Calculated properties

DFT (r2SCAN) gives an In atom (neighbours O at 2.06, 2.15, 2.21 and 2.27 Å; H at 2.25 Å; nearest metal In at 3.03 Å; 2.02 Å from the defect) with the most spin in its sphere at an O vacancy holding one H (charge 0; as H on metal; the missing O was bonded to 3 In and 1 Zn; nearest metals In at 2.0 Å, In at 2.1 Å, In at 2.4 Å, Zn at 2.5 Å and Zn at 3.5 Å) in amorphous In-Ga-Zn oxide (In:Ga:Zn = 2:1:1) (remark: not checked against measurements; a learned potential made the glass; it may ionize in a larger cell; this method's Ga and In couplings were 30 to 70% too small in two measured radicals; the isotropic part lacks core polarization; this form is never the stable one in HSE06) a ¹¹⁵In Fermi contact hyperfine coupling of 2237 MHz, a ¹¹⁵In hyperfine coupling tensor principal component (smallest in magnitude) of 2177 MHz, a principal value of A(¹¹⁵In) with the second-largest magnitude of 2183 MHz and a ¹¹⁵In hyperfine coupling tensor principal component (largest in magnitude) of 2352 MHz.
DFT (r2SCAN) gives an In atom (neighbours O at 2.04, 2.09, 2.12, 2.16 and 2.37 Å; nearest metal In at 2.98 Å; 2.83 Å from the defect) at an O vacancy holding one H (charge 0; as H on metal; the missing O was bonded to 3 In; nearest metals In at 1.9 Å, In at 2.3 Å, In at 2.8 Å, In at 3.1 Å and Ga at 3.1 Å) in In-Ga-Zn oxide (amorphous, 4:1:1 metal atomic ratio) (remark: not checked against measurements; a learned potential made the glass; the structure isn't a minimum in HSE06; this method's Ga and In couplings were 30 to 70% too small in two measured radicals; the isotropic part lacks core polarization; this form is never the stable one in HSE06) a ¹¹⁵In Fermi contact hyperfine coupling of 132 MHz, a ¹¹⁵In hyperfine coupling tensor principal component (smallest in magnitude) of 127 MHz, a principal value of A(¹¹⁵In) with the second-largest magnitude of 128 MHz and a ¹¹⁵In hyperfine coupling tensor principal component (largest in magnitude) of 140 MHz.
DFT (r2SCAN) predicts that an In atom (neighbours O at 2.06, 2.13, 2.14, 2.19, 2.26 and 2.53 Å; nearest metal Ga at 3.07 Å; 4.97 Å from the defect) at an O vacancy with one H 4.0 Å away (charge 0; as H on metal; the missing O was bonded to 2 In and 2 Ga; the metals nearest to the vacant site are In at 1.7 Å, Zn at 1.8 Å, Ga at 2.2 Å, Ga at 3.2 Å and Ga at 3.6 Å) in amorphous In-Ga-Zn oxide (In:Ga:Zn = 2:3:1) (remark: not checked against measurements; a learned potential made the glass; it may ionize in a larger cell; this method's Ga and In couplings were 30 to 70% too small in two measured radicals; the isotropic part lacks core polarization; this form is never the stable one in HSE06) has a ¹¹⁵In Fermi contact hyperfine coupling of 111 MHz, a ¹¹⁵In hyperfine coupling tensor principal component (smallest in magnitude) of 109 MHz, a principal value of A(¹¹⁵In) with the second-largest magnitude of 110 MHz and a ¹¹⁵In hyperfine coupling tensor principal component (largest in magnitude) of 114 MHz.
HSE06 on r2SCAN geometries gives an In atom (neighbours O at 2.09, 2.09, 2.15, 2.15 and 2.25 Å; nearest metal Ga at 2.88 Å; 4.61 Å from the defect) at an O vacancy holding one H (charge 0; as H on metal; the missing O was bonded to 2 In and 2 Zn; nearest metals Zn at 1.8 Å, Zn at 2.0 Å, Ga at 3.3 Å, In at 3.3 Å and In at 3.4 Å) in a-InGaZnO<sub>4</sub> (low density, 5.24 g/cc) (remark: not checked against measurements; a learned potential made the glass; it may ionize in a larger cell; this method's Ga and In couplings were 30 to 70% too small in two measured radicals; the isotropic part lacks core polarization; this form is never the stable one in HSE06) a ¹¹⁵In Fermi contact hyperfine coupling of 119 MHz, a ¹¹⁵In hyperfine coupling tensor principal component (smallest in magnitude) of 114 MHz, a principal value of A(¹¹⁵In) with the second-largest magnitude of 116 MHz and a ¹¹⁵In hyperfine coupling tensor principal component (largest in magnitude) of 128 MHz.
HSE06 on r2SCAN geometries gives an In atom (neighbours O at 2.04, 2.06, 2.09 and 2.28 Å; nearest metal Zn at 3.19 Å; 1.94 Å from the defect) at an O vacancy with one H 2.3 Å away (charge 0; as H on metal; the missing O was bonded to 3 In; the metals nearest to the vacant site are In at 1.9 Å, In at 2.1 Å, In at 2.2 Å, In at 2.9 Å and In at 3.3 Å) in amorphous In-Zn-O with In:Zn = 5:1 (remark: not checked against measurements; a learned potential made the glass; it may ionize in a larger cell; this method's Ga and In couplings were 30 to 70% too small in two measured radicals; the isotropic part lacks core polarization; this form is never the stable one in HSE06) a ¹¹⁵In Fermi contact hyperfine coupling of 1282 MHz, a ¹¹⁵In hyperfine coupling tensor principal component (smallest in magnitude) of 1230 MHz, a principal value of A(¹¹⁵In) with the second-largest magnitude of 1234 MHz and a ¹¹⁵In hyperfine coupling tensor principal component (largest in magnitude) of 1383 MHz.